DFT results

crystal, system, method, remark, overall reaction energy per atom removed [eV]
ScF3(100) at its fivefold site, "reaction Sc* + 3 F* + 2 PMe3(g) → Sc vacancy + ScF3(PMe3)2(g) at a top Sc atom (originally bonded to 5 F), 1.62 nm² cell", ωB97M-V//r2SCAN+rVV10, not checked against measurements; the vacancy's form may be peculiar to r2SCAN+rVV10, 3.34
(100) HfF4, "reaction Hf* + 4 F* + 3 SiI4(g) → Hf vacancy + HfFI3(g) + 3 SiFI3(g) at a top Hf atom (originally bonded to 6 F), A = 1.52 nm² per surface cell", ωB97M-V//r2SCAN+rVV10, r2SCAN+rVV10 missed its lab check on which materials etch, 2.97
amorphous-state GaF3, "reaction Ga* + 3 F* + 2 Sn(acac)2(g) → Ga vacancy + GaF(acac)2(g) + 2 SnF(acac)(g) at a top Ga atom (originally bonded to 5 F), A = 1.39 nm² per surface cell", r2SCAN+rVV10, this method missed its lab check on which materials etch; one site of one small amorphous model, 1.52
amorphous HfF4, "reaction Hf* + 4 F* + 3 HI(g) → Hf vacancy + HfFI3(g) + 3 HF(g) at a top Hf atom (originally bonded to 6 F), 1.39 nm² cell", HSE06-D3(BJ)//r2SCAN+rVV10, r2SCAN+rVV10 missed its lab check on which materials etch; one site of one small amorphous model, 3.37
Co(0001) with a single adatom, "reaction Co* + 2 Hacac(g) → Co(acac)2(g) + H2(g) at the added Co atom (originally bonded to 3 Co), A = 1.31 nm² per surface cell", rev-vdW-DF2//r2SCAN+rVV10, not checked against measurements; another spin state is close in energy, 0.07
bare (111) facet of bixbyite-structured Sc2O3, "reaction Sc* + 3 Hacac(g) → Sc vacancy holding 3 H + Sc(acac)3(g) at a top Sc atom (originally bonded to 5 O), A = 1.67 nm² per surface cell", r2SCAN+rVV10, this method missed its lab check on which materials etch; the last uptake includes an O atom's return to its site, -1.50
Ir(111) with a single adatom, "reaction Ir* + 2 Hhfac(g) → Ir(hfac)2(g) + H2(g) at the added Ir atom (originally bonded to 3 Ir), A = 1.59 nm² per surface cell", r2SCAN+rVV10, not checked against measurements, 0.37
"fluorinated monoclinic ZrO2(-111), with 18.0 F per nm²", "reaction Zr* + 4 F* + 4 SiBr4(g) → Zr vacancy + ZrBr4(g) + 4 SiFBr3(g) at a top Zr atom (originally bonded to already come out onto the surface, 6.4 Å from its site, and has 6 F), in a rebuilt form of the surface, 1.33 nm² cell", HSE06-D3(BJ)//r2SCAN+rVV10, "r2SCAN+rVV10 missed its lab check on which materials etch; the surface has many rebuilt forms, and lower ones may exist; the surface is metastable, as it has a lower form", 1.25
clean wurtzite ZnO(10-10) surface, "reaction Zn* + 2 HCl(g) + NH3(g) → Zn vacancy holding 2 H + ZnCl2(NH3)(g) at a top Zn atom (originally bonded to 3 O), A = 1.34 nm² per surface cell", ωB97M-V//r2SCAN+rVV10, not checked against measurements, -2.16
fluorinated bixbyite In2O3(111) with 3.4 F/nm², "reaction In* + 3 F* + 3 Hacac(g) → In vacancy + In(acac)3(g) + 3 HF(g) at a top In atom (originally bonded to 3 O and 3 F), A = 1.78 nm² per surface cell", r2SCAN+rVV10, this method missed its lab check on which materials etch, 4.96
"fluorinated β-Ga2O3(010), with 11.6 F per nm²", "reaction Ga* + 3 F* + N2H4(g) → Ga vacancy + GaF3(N2H4)(g) at a top Ga atom (originally bonded to 3 F and 2 O), 1.37 nm² cell", ωB97M-V//r2SCAN+rVV10, "not checked against measurements; the surface is metastable, as it has a lower form", 3.20
(110) ZnF2, "reaction Zn* + 2 F* + 2 pyridine(g) → Zn vacancy + ZnF2(py)2(g) (py = pyridine) at a top Zn atom (originally bonded to 5 F), A = 1.65 nm² per surface cell", rev-vdW-DF2//r2SCAN+rVV10, not checked against measurements, 1.22